Simulation summary

According to HSE06 on r²SCAN geometries, an In atom (bonded to 6 O; to 5 O without the defect; 2.75 Å from the defect) at interstitial H (charge -1; as a hydroxyl; nearest metals In at 2.5 Å, In at 2.7 Å, In at 2.7 Å, In at 2.7 Å and In at 2.8 Å) in amorphous In-Ga mixed oxide with a molar In-to-Ga ratio of 2:1 (remark: such values missed their lab check, which had only other elements; a learned potential made the glass; metals trap two of the electrons, and in HSE06 such forms are almost never as stable as charge +1; includes a lasting rearrangement of the glass) has a quadrupole coupling C_Q of ¹¹⁵In of -86 MHz.

According to r²SCAN, an In atom (bonded to 5 O; to 6 O without the defect; 2.15 Å from the defect) at an O vacancy (charge 0; the missing O was bonded to 3 In and 1 Zn; nearest metals In at 2.0 Å, In at 2.2 Å, In at 2.5 Å, Zn at 3.3 Å and In at 3.5 Å) in amorphous In-Zn mixed oxide with a molar In-to-Zn ratio of 5:1 (remark: such values missed their lab check, which had only other elements; a learned potential made the glass; it may ionize in a larger cell) has a quadrupole coupling C_Q of ¹¹⁵In of -220 MHz and a field-gradient asymmetry η of 0.74.

According to r²SCAN, an In atom (bonded to 4 O and 1 H; to 5 O without the defect; 1.99 Å from the defect) at an O vacancy with one H 2.6 Å away (charge -1; as H on metal; the missing O was bonded to 3 In; the metals nearest to the vacant site are In at 1.9 Å, In at 2.2 Å, In at 2.3 Å, In at 2.9 Å and Zn at 3.2 Å) in amorphous indium gallium zinc oxide with an atomic ratio of In:Ga:Zn = 10:1:1 (remark: such values missed their lab check, which had only other elements; a learned potential made the glass; it may ionize in a larger cell; metals trap two of the electrons, and in HSE06 such forms are almost never as stable as charge +1) has a quadrupole coupling C_Q of ¹¹⁵In of 130 MHz and a field-gradient asymmetry η of 0.88.

At the r²SCAN level, an In atom (bonded to 5 O; 3.40 Å from the defect) at an O vacancy (charge 0; the missing O was bonded to 2 In and 2 Ga; nearest metals In at 2.0 Å, Ga at 2.0 Å, Ga at 2.4 Å, In at 2.9 Å and In at 3.4 Å) in amorphous In-Ga mixed oxide with a molar In-to-Ga ratio of 1:1 (remark: such values missed their lab check, which had only other elements; a learned potential made the glass) shows a quadrupole coupling C_Q of ¹¹⁵In of -106 MHz and a field-gradient asymmetry η of 0.86.

At the r²SCAN level, an In atom (bonded to 5 O; to 6 O without the defect; 2.51 Å from the defect) at an O vacancy holding one H (charge +1; as H on metal; the missing O was bonded to 4 In and 1 Zn; nearest metals Zn at 2.1 Å, In at 2.3 Å, In at 2.3 Å, In at 2.5 Å and In at 2.7 Å) in amorphous In-Zn mixed oxide with a molar In-to-Zn ratio of 2:1 (remark: such values missed their lab check, which had only other elements; a learned potential made the glass) shows a quadrupole coupling C_Q of ¹¹⁵In of -285 MHz and a field-gradient asymmetry η of 0.51.

At the LAK on r²SCAN geometries level, an In atom (bonded to 6 O; 3.41 Å from the defect) at an O vacancy with one H 3.7 Å away (charge -1; as H on metal; the missing O was bonded to 2 In and 1 Ga; the metals nearest to the vacant site are In at 2.0 Å, In at 2.0 Å, In at 3.4 Å, In at 3.4 Å and In at 3.5 Å) in amorphous In-Ga mixed oxide with a molar In-to-Ga ratio of 3:1 (remark: such values missed their lab check, which had only other elements; a learned potential made the glass; metals trap two of the electrons, and in HSE06 such forms are almost never as stable as charge +1) shows a quadrupole coupling C_Q of ¹¹⁵In of 314 MHz.

According to HSE06 on r²SCAN geometries, an In atom (bonded to 6 O; 2.76 Å from the defect) at interstitial H (charge -1; as H on metal; nearest metals In at 1.7 Å, In at 2.2 Å, In at 2.6 Å, In at 2.8 Å and In at 2.9 Å) in In2O3 in the amorphous state (remark: such values missed their lab check, which had only other elements; a learned potential made the glass; usually not the lowest form at this charge) has a quadrupole coupling C_Q of ¹¹⁵In of 149 MHz.